Formula & System & Method & Remark & Result \\
\hline
clean monoclinic ZrO$_2$(-111) surface & C atom (bonded to 3 H and C; one of 2 alike) of intact adsorbed iPrOH, adsorbate coverage of 0.75 per nm² & HSE06 ΔSCF on r2SCAN+rVV10 geometries & its lab check passed, but had no case like this & core-level C 1s binding energy (from the vacuum level of the adsorbate-free surface, calibrated to one measured line) 290.30 eV \\
bilayer of α-In2Se3 (fourfold side down) on α-In2Se3 (fourfold side up) midway between AcBbA BcCaB and AcBbA CaAbC stacking & under +1% biaxial strain, stacking listed bottom to top, anions in uppercase & r2SCAN+rVV10 & not checked against measurements; a layer's own planes slip at some shifts, so it may keep its form only by symmetry & energy relative to AcBbA BcCaB stacking 21.46 meV per unit cell; interlayer spacing between the facing atomic planes 3.263 Å \\
N–O bond scission of NO* to N* + O* over the Si termination of TaSi$_2$(10-12) & - & rev-vdW-DF2 & this method missed its lab check; the surface itself rearranges & activation barrier from the adsorbed reactant 0.31 eV \\
dissociative electron attachment to gas-phase SiHCl$_2$I yielding I⁻ and SiHCl$_2$ & - & CCSD(T)//ωB97X-D3(BJ) & not checked against measurements & thermochemical threshold energy at 0 K 0.17 eV \\
amorphous HfO$_2$ with 6.7 OH/nm² & reaction O-H* + Hf(NMe2)4 → O-Hf(NMe2)3* + HNMe2 (Hf(NMe2)4 = tetrakis(dimethylamido)hafnium) at a full inhibitor layer of methanesulfonic acid (bound by MeSO3H + OH* → CH3SO3* + H2O; 4.2 per nm²), 1.19 nm² supercell, gas pressure 10 Pa & transition-state theory on rev-vdW-DF2//r2SCAN+rVV10 & not checked against measurements; a surface atom is drawn up, over an unknown barrier; from a constrained structure, not a true saddle; one patch of a glass that a learned potential made; other bonds change too; the top may be a constrained point on the way into the layer; with estimated vibrations & log10 of the reverse rate constant in s⁻¹ (250 °C) -1.8 \\
reaction Ni(iPr-amd)2(g) + SiH3N(CH3)2(g) → NiSi(s) + 2 CH3CH(CH3)NCHCH3(g) + 2/3 CH2CCH2(g) + CH3NCH2(g) + 2 CH3CN(g) + 11/3 H2(g) & iPr-amd: N,N'-diisopropylacetamidinate & optB88-vdW//rev-vdW-DF2 & this method missed its lab check, putting depositions too far uphill & electronic reaction energy 4.41 eV; reaction free energy with each gas at 1 bar (200 °C) -1.89 eV; reaction free energy with each gas at 1 bar (300 °C) -3.00 eV; reaction free energy with each gas at 1 bar (400 °C) -4.10 eV \\
amorphous SiO$_2$ with 4.1 OH/nm² & reaction [C2H3O2]* + Ru(EtCp)(dmpd) → dmpd* + [C2H3O2]Ru(EtCp)* (Ru(EtCp)(dmpd) = (2,4-dimethylpentadienyl)(ethylcyclopentadienyl)ruthenium) at a full inhibitor layer of acetic acid (bound by AcOH + OH* → C2H3O2* + H2O; 3.4 per nm²), 1.45 nm² surface unit cell & optB88-vdW//r2SCAN+rVV10 & not checked against measurements; one patch of a glass that a learned potential made; the slab has a lower form & reaction energy (from the separated reactants to the adsorbed products) -0.18 eV; reaction energy (from the separated reactants to the separated products) 1.81 eV \\
a-InGaO (In:Ga = 1:2) & O atom (bonded to 1 In and 3 Ga; 3.70 Å from the defect) at an O vacancy holding one H (charge +1; as H on metal; the missing O was bonded to 1 In and 2 Ga; nearest metals Ga at 1.9 Å, Ga at 2.0 Å, In at 2.3 Å, In at 3.3 Å and Ga at 3.5 Å) & HSE06 on r2SCAN geometries & such values missed their lab check; a learned potential made the glass & quadrupole coupling C_Q of ¹⁷O 4.40 MHz \\
nonpolar layered hexagonal Al$_{0.67}$Sc$_{0.33}$N with its layers held flat and magnesium substituting for 2.08% of the cations and oxygen for 2.08% of the anions & fully relaxed Al$_{31}$Sc$_{16}$MgN$_{47}$O supercell, one special quasi-random structure & r²SCAN & not checked against measurements & energy relative to the wurtzite phase 81.3 meV per formula unit \\
polar orthorhombic (Pca21) HfO2 with Sn on 6.25% of the cation sites & (001) film at +2% biaxial strain, one quasi-random Hf30Sn2O64 cell, single domain, axis 1 the long one and 3 along the polarization as counted from fluorite & GGA-PBEsol & not checked against measurements & elastic constant C11 211 GPa; elastic constant C22 357 GPa; elastic constant C33 344 GPa; elastic constant C23 103 GPa; elastic constant C13 52 GPa; elastic constant C12 61 GPa \\
a-SiCN:H with 39 at.% H (modeled as Si$_{36}$N$_{22}$C$_{28}$H$_{54}$) & reaction Si-N + H2 → Si-H + H-N of one molecule with one Si-N bond, cleavage of one typical 1.78 Å bond between the attacked Si (bonded to 3 N, 1 C) and N (bonded to 3 Si, at 120° and 125° to the cleaved bond) & r2SCAN+rVV10 & the glass is a bond-switching model; the highest of 3 saddles; a higher saddle may lie on the way & calculated gap of the cell at Γ (at the transition state) 3.98 eV \\
Ta(C$_2$H$_5$)F$_4$* + H* → TaF$_4$* + C$_2$H$_6$* on Al-terminated Al$_3$Ta(110) & - & rev-vdW-DF2 & - & Ta-C distance in the transition state (breaking bond) 2.46 Å; C-H distance in the transition state (forming bond) 1.35 Å; magnitude of the transition state's imaginary frequency (rigid slab) 560 cm-1; net Bader charge on the adsorbate in the transition state -1.84 e; zero-point correction to the forward barrier 0.03 eV \\